Experimentally, Ti (P63/mmc) has a mean surface energy of 1.7 J/m². MEAM (force field) predicts that the (10-10) surface of Ti (P6/mmm) (18.5 Å film) has a surface formation energy of 2.77 J/m2.
LDA gives rhombohedral Na2TaNbS6 (R3, #146) (remark: doubtful: it includes the strain energy of another functional's geometry) an E_f of -1.11 eV atom⁻¹.
HSE06 predicts that a Se_I center in vacancy-ordered double perovskite rubidium hexaiodoplatinate(IV) (1 out of 24) has a net spin magnetization integrated over the cell of 1 μB and a largest local spin magnetic moment μ_spin of 0.512 μB.
Measurements on Y2O3 (Ia-3) find an electron affinity of 1.84 eV. LDA gives the (010) face of orthorhombic yttrium sesquioxide (Y2O3) (Pbcn, #60) (5.8 Å thick) a conduction band minimum below the vacuum level of 2.78 eV.
LDA predicts that a 2D form of Janus SnSSe (4 ML) (remark: doubtful) has a conduction band minimum below the vacuum level of 5.95 eV.
LAK predicts that rhombohedral TiInO3 (R3c, #161) has a calculated band gap of 0.00 eV.
PBE gives rhombohedral Ge2ScBiSb2Te8 (R3m, #160) a calculated band gap of 0.17 eV.
r2SCAN+rVV10 predicts that a Ga_Si center in tetragonal ThRh2Si2 (I4/mmm, #139) (1 out of 10) has a density of states within about 0.4 eV of the Fermi energy of 0.497 states/eV per atom.
PET-OMat-S+D3(BJ) (machine-learned potential) gives a neutral Se_Mo center in trigonal WMoS3Se (P3m1, #156) (24-atom cell, μ_i = μ_i(pure element)) an E_form of 5.32 eV.
WC predicts that rhombohedral CoNiSi4 (R-3m, #166) has a density of states within about 0.4 eV of the Fermi energy of 0.187 states/eV per atom.
r2SCAN gives the (010) surface of PtNiGe2 (Pmc21) (12.1 Å film) (remark: doubtful: it includes the strain energy of another functional's geometry) a surface formation energy of 1.78 J/m2.
MACE-MPA-0 (machine-learned potential) predicts that hexagonal LuAl3 (P6_3/mmc, #194) has an E_f of -0.40 eV atom⁻¹.